- Cs2AgCrCl6 double perovskite [Fm-3m, cubic]: r²SCAN+U+rVV10 net moment 0.00 μB per atom
- ZrAl3-type Pd3Tl [I4/mmm, tetragonal]: r2SCAN meta-GGA bulk modulus 150 GPa